First-principles data

| crystal | symmetry | case | method | remark | result |
|---|---|---|---|---|---|
| gaseous trimethoxo(pentamethylcyclopentadienyl)titanium (Ti(C5Me5)(OMe)3) | - | Ti atom (bonded to 3 O and 5 C), isolated molecule | HSE06 ΔSCF on r2SCAN+rVV10 geometries | less sure for a transition metal in a compound | core-level Ti 2p3/2 binding-energy shift (relative to Ti bonded to 4 Cl in gaseous TiCl4) -3.49 eV |
| bare TiN(100) | - | C atom (bonded to H and 2 C, and to Ti of the surface; C-C 1.36 to 1.48 Å, C-surface Ti 2.74 Å; one of 2 alike) of intact adsorbed pyridine, coverage 0.86 per nm² | PBEsol ΔSCF on r2SCAN+rVV10 geometries | not checked against measurements | core-level C 1s binding-energy shift (relative to C bonded to H and 2 C in gaseous pyridine, 1.39 and 1.39 Å from its heavy neighbours, after adding the adsorbate-free surface's work function) -3.44 eV |
| isolated system of one neutral rubidium atom and one neutral antimony atom | - | lowest electronic state found, classical scattering by the repulsive part of the potential, Sb striking Rb at rest, by laboratory energy | scalar-relativistic r2SCAN | not checked against measurements | nuclear stopping cross section (at 242 eV) 643 eV Å²; nuclear stopping cross section (at 727 eV) 1180 eV Å²; nuclear stopping cross section (at 2425 eV) 2160 eV Å²; nuclear stopping cross section (at 7274 eV) 3390 eV Å² |
| perovskite BaTiO3 | - | (001) film at -3% biaxial strain, space group P4mm | GGA-PBEsol | not checked against measurements | lowest zone-center optical phonon (20-atom cell, no LO-TO splitting) 100 cm-1; highest zone-center optical phonon (20-atom cell, no LO-TO splitting) 799 cm-1 |
| InGaZnO$_4$ with an amorphous structure | - | O atom (bonded to 1 In, 1 Ga and 1 Zn; 3.28 Å from the defect) at an O vacancy holding one H (charge +1; as H on metal; the missing O was bonded to 1 In, 2 Ga and 1 Zn; nearest metals Ga at 1.9 Å, Zn at 2.1 Å, In at 2.3 Å, Ga at 2.5 Å and Ga at 2.9 Å) | r²SCAN | such values missed their lab check; a learned potential made the glass; the sign means little, as η is near 1 | quadrupole coupling C_Q of ¹⁷O 4.72 MHz; field-gradient asymmetry η 0.94 |
| monoclinic HfO2 | P21/c | interstitial H, charge +1, atom: Hf with 7 O at 2.07 to 2.18 Å and 1 H at 2.35 Å, 2.3 Å from the defect | r2SCAN ΔSCF | such values missed their lab check, which had only other elements; the frozen core may make Hf's shifts 10 to 20% too large | core-level Hf 4f binding-energy shift (relative to the perfect crystal) 0.37 eV; initial-state part of the Hf 4f shift (relative to the perfect crystal) 0.36 eV; final-state (screening) part of the Hf 4f shift (relative to the perfect crystal) 0.01 eV |
| decomposition step of surface-bound cyclic CH(CH$_2$CH$_3$)CH$_2$CH$_2$CH$_2$CH$_2$ to cyclic C(CH$_2$CH$_3$)CH$_2$CH$_2$CH$_2$CH$_2$ plus adsorbed H on Ru(0001) | - | - | harmonic transition-state theory on rev-vdW-DF2 | this method missed its lab check on barriers | log10 of the forward rate constant in s⁻¹ (200 °C) 4.9; log10 of the forward rate constant in s⁻¹ (300 °C) 6.2; log10 of the forward rate constant in s⁻¹ (400 °C) 7.2; log10 of the backward rate constant in s⁻¹ (300 °C, per site at unit coverages) 6.5; log10 of the reaction probability per collision from the gas (300 °C) -3.1 |
| Sn-doped polar orthorhombic (Pca2_1) HfO$_2$ with Sn on 6.25% of the cation sites and uncompensated vacancies on 1.56% of the O sites | - | stress-free, one quasi-random Hf30Sn2O63 cell, uniform polarization reversal through the tetragonal structure | r2SCAN+rVV10 | the tetragonal structure is distorted | volume per cation site (at the transition state) 33.40 Å³; calculated band gap (at the transition state) 3.44 eV |
| amorphous Ga2O3 | - | Ga atom (neighbours O at 1.93, 1.94, 2.00 and 2.05 Å; H at 1.65 Å; nearest metal Ga at 2.96 Å; 1.65 Å from the defect) at an O vacancy holding one H (charge +1; as H on metal; the missing O was bonded to 3 Ga; nearest metals Ga at 1.7 Å, Ga at 1.8 Å, Ga at 2.4 Å, Ga at 3.0 Å and Ga at 3.1 Å) | r²SCAN | such values missed their lab check; a learned potential made the glass; includes a lasting rearrangement of the glass | quadrupole coupling C_Q of ⁷¹Ga 27.4 MHz; field-gradient asymmetry η 0.40 |
| H-terminated Si(001)-(2×1) | - | reaction C (second layer) + Si (top layer) → C (top layer) + Si (second layer) (direct exchange between the top two layers; the two bonded atoms swap places directly, with no adatom or vacancy to help), 2.36 nm² cell | transition-state theory on RPBE//r2SCAN+rVV10 | not checked against measurements; a spin crossing wasn't calculated; a structure isn't fully relaxed; its electronic state is in doubt | log10 of the rate constant of crossing the barrier in s⁻¹ (400 °C) -7.5; log10 of the rate constant of crossing the barrier in s⁻¹ (600 °C) -2.6; log10 of the rate constant of crossing the barrier in s⁻¹ (800 °C) 0.4; log10 of the rate constant of crossing the barrier in s⁻¹ (1000 °C) 2.5 |
| Rh | Fm-3m | free-standing (111) slab, 1.1 nm thick,, 5 atomic layers, with 8 N atoms/nm² adsorbed in an ordered layer on the top face, 300 K, current along [10-1], by projection on atomic spheres | r²SCAN | magnetic here, unlike the bulk, perhaps spuriously; functionals differ widely on its moments; the adsorbed layer is unstable against desorbing as molecules | share of the ballistic conductance (on the adsorbed N) 1.5 %; share of the ballistic conductance (layer 1 from the top) 15.0 %; share of the ballistic conductance (layer 2 from the top) 22.0 %; share of the ballistic conductance (layer 3 from the top) 18.8 %; share of the ballistic conductance (layer 4 from the top) 20.5 %; share of the ballistic conductance (layer 5 from the top) 22.2 % |
| the reaction chain-C6* → CCCC* + C2* on Si-terminated IrSi(011) (axes b < a < c) | - | chain-C6: a chain of bare carbon atoms | harmonic transition-state theory on optB88-vdW//rev-vdW-DF2 | the same calculation in rev-vdW-DF2 missed its lab check on barriers | log10 of the forward rate constant in s⁻¹ (200 °C) -6.4; log10 of the forward rate constant in s⁻¹ (300 °C) -3.0; log10 of the forward rate constant in s⁻¹ (400 °C) -0.7; log10 of the backward rate constant in s⁻¹ (300 °C, per site at unit coverages) 2.1 |
| amorphous In-Ga-Zn oxide (In:Ga:Zn = 1:3:6) | - | In atom (neighbours O at 2.09, 2.19, 2.21, 2.26, 2.32 and 2.34 Å; nearest metal Zn at 3.00 Å; 5.55 Å from the defect) at an O vacancy (charge +1; the missing O was bonded to 1 In, 1 Ga and 1 Zn; nearest metals In at 2.1 Å, Ga at 2.2 Å, Zn at 2.4 Å, Zn at 3.2 Å and Ga at 3.2 Å) | HSE06 on r2SCAN geometries | not checked against measurements; a learned potential made the glass; it may ionize in a larger cell; this method's Ga and In couplings were 30 to 70% too small in two measured radicals; the isotropic part lacks core polarization; this form is never the stable one in HSE06 | isotropic ¹¹⁵In hyperfine coupling 201 MHz; principal ¹¹⁵In hyperfine value (smallest in size) 197 MHz; principal ¹¹⁵In hyperfine value (middle in size) 197 MHz; principal ¹¹⁵In hyperfine value (largest in size) 210 MHz |
| free-standing (112) slab of tetragonal (P42/nmc) ZrO$_2$ with 8 cation layers | - | indexed on a 3.6 × 3.6 × 5.2 Å cell, with 4 H2O taken up on each face per 37 Å² cell | r2SCAN+rVV10 | not checked against measurements | energy of the crystal that it was cut from relative to the bulk monoclinic (P21/c) phase 60.9 meV per cation |
| clean (110) surface of molybdenum | - | surface Mo atom (bonded to 10 Mo, and to N and Ti of the adsorbate; 0.2 Å above the adsorbate-free surface's top heavy atom) beside intact adsorbed Ti(NMe2)4, coverage 0.89 per nm² | r2SCAN ΔSCF on r2SCAN+rVV10 geometries | its lab check passed, but had no case like this | core-level Mo 3d5/2 binding energy (from the Fermi level, calibrated to one measured line) 227.73 eV; core-level Mo 3d5/2 binding-energy shift (relative to the substrate's own line) -0.16 eV; initial-state part of the Mo 3d5/2 shift (relative to the substrate's own line) -0.09 eV; final-state (screening) part of the Mo 3d5/2 shift (relative to the substrate's own line) -0.07 eV |
| 2-atom Ta cluster on CH$_3$-covered Si(111) with full coverage of one CH$_3$ on each top-layer Si atom | - | lowest form found, unreacted with the surface | r2SCAN+rVV10 | this method missed its lab check; may include a change of the surface itself; rests on an intact structure that is metastable against reacting with the surface; a lower structure may have been missed | binding energy per atom against isolated adatoms (positive if bound) 2.22 eV; energy to detach one atom as an isolated adatom 4.44 eV |
| dissociation of adsorbed CH$_3$NH into adsorbed CH$_2$NH and H on the Al/Co-terminated CoAl(110) surface | - | - | r2SCAN+rVV10//rev-vdW-DF2 | not checked against measurements; the slab's lower magnetic state isn't used | reaction energy (each species adsorbed separately) -0.83 eV |
| isolated AlN(11-20) slab of 10 cation planes built from the P6_3mc wurtzite phase | - | at -2% biaxial strain, bare | r2SCAN+rVV10 | not checked against measurements; the k-mesh can miss a band edge | ionisation energy (mean of both faces) 6.05 eV; electron affinity (mean of both faces) 2.36 eV; calculated band gap (counting any surface states) 3.70 eV |
| gas-phase dissociation Ni(CO)3(thf) → Ni(CO)3 + THF | - | thf: tetrahydrofuran | B2GP-PLYP-D3(BJ)//ωB97X-D3(BJ) | not checked against measurements | bond dissociation energy at 0 K 0.78 eV |
| EtCOOH adsorbed on diamond(100)-(2×1), with one H on each dimer atom | - | coverage 0.99 per nm², intact | r2SCAN+rVV10 | not checked against measurements | adsorption energy (negative if bound) -0.38 eV |
| (100) face of β-ZrF$_4$ | - | reaction Zr* + F* + HBr(g) → ZrBr* + HF(g) at a top Zr atom (originally bonded to 6 F), 1.54 nm² cell | HSE06-D3(BJ)//r2SCAN+rVV10 | not checked against measurements | reaction energy of the ligand's uptake 0.14 eV |
| the reaction COH* → CO* + H* on Si-terminated NbSi2(10-12) | - | - | harmonic transition-state theory on RPBE//rev-vdW-DF2 | - | log10 of the forward rate constant in s⁻¹ (200 °C) 8.3; log10 of the forward rate constant in s⁻¹ (300 °C) 9.1; log10 of the forward rate constant in s⁻¹ (400 °C) 9.6; log10 of the backward rate constant in s⁻¹ (300 °C, per site at unit coverages) -1.8 |
| 2×1-reconstructed Si$_{0.5}$Ge$_{0.5}$(100) surface, one Cl per dimer atom | - | etch step (*Ge)(*Si)SiCl2 + HCl(g) → (*Ge)SiCl3 + *SiH (HCl breaking the Si-Si back bond; once the site has reacted with 1 Cl2), 1.22 nm² cell | transition-state theory on rev-vdW-DF2//r2SCAN+rVV10 | r2SCAN+rVV10 missed its lab check on barriers; includes the strain of a crowded layer; one random arrangement of the alloy | log10 of the rate of crossing the barrier in s⁻¹ (from the gas at 1 Torr, per free site, 25 °C) -21.9; log10 of the rate of crossing the barrier in s⁻¹ (from the gas at 1 Torr, per free site, 250 °C) -11.5; log10 of the rate of crossing the barrier in s⁻¹ (from the gas at 1 Torr, per free site, 600 °C) -5.8; log10 of the rate constant of crossing the barrier in s⁻¹ (from the adsorbed state, 25 °C) -15.1 |
| a-In–Ga–Zn–O with cation ratio In:Ga:Zn = 5:1:6 | - | H that isn't a hydroxyl's at interstitial H (charge 0; with a neutral H atom or a hole on O) | r²SCAN | a learned potential made the glass; such forms are almost never the stable ones; most sites ionize in HSE06 | isotropic ¹H hyperfine coupling (mean over 10 sites) 603 MHz; isotropic ¹H hyperfine coupling (lowest of 10 sites) 308 MHz; isotropic ¹H hyperfine coupling (highest of 10 sites) 897 MHz; scatter (1σ) of the isotropic ¹H hyperfine coupling (over 10 sites) 184 MHz |